Be6Al4Si8C11N4 in P3m1
functional: r²SCAN+rVV10, from the elastic constants
vL (polycrystal): 12.20 km/s
vt (polycrystal): 7.65 km/s
elastic Debye temperature: 1186 K

GaGeP in P3m1
functional: r²SCAN, from the elastic constants
vL (polycrystal): 5.87 km/s
vt (polycrystal): 3.54 km/s
elastic Debye temperature: 418 K

Li3Ag5Si4P8 in P2
functional: r²SCAN, from the elastic constants
vL (polycrystal): 5.47 km/s
vt (polycrystal): 2.92 km/s
elastic Debye temperature: 366 K

Cs3SrSiS4I in P21/c
functional: r²SCAN, from the elastic constants
vL (polycrystal): 2.57 km/s
vt (polycrystal): 1.38 km/s
elastic Debye temperature: 134 K

K2CuVSe2S2 in Fdd2
functional: r²SCAN, from the elastic constants
vL (polycrystal): 3.35 km/s
vt (polycrystal): 1.86 km/s
elastic Debye temperature: 200 K

DySi3O in P-3m1
functional: r²SCAN+rVV10, from the elastic constants
vL (polycrystal): 6.51 km/s
vt (polycrystal): 3.83 km/s
elastic Debye temperature: 479 K

RaNiO3 in P63/mmc
functional: r²SCAN+U, from the elastic constants
vL (polycrystal): 4.21 km/s
vt (polycrystal): 2.06 km/s
elastic Debye temperature: 268 K

BaCu2O4 in Fmmm
functional: r²SCAN+U, from the elastic constants
vL (polycrystal): 4.51 km/s
vt (polycrystal): 2.24 km/s
elastic Debye temperature: 266 K

LaNiAsO6 in P6322
functional: r²SCAN, from the elastic constants
vL (polycrystal): 6.64 km/s
vt (polycrystal): 3.32 km/s
elastic Debye temperature: 482 K

Ba3LaAlGeO8 in Pc
functional: r²SCAN, from the elastic constants
vL (polycrystal): 4.94 km/s
vt (polycrystal): 2.75 km/s
elastic Debye temperature: 359 K

TiPdPb in P-4m2
functional: r²SCAN, from the elastic constants
vL (polycrystal): 4.12 km/s
vt (polycrystal): 1.93 km/s
elastic Debye temperature: 235 K

Cs4KNiO4 in P21/c
functional: r²SCAN+U, from the elastic constants
vL (polycrystal): 2.63 km/s
vt (polycrystal): 1.32 km/s
elastic Debye temperature: 146 K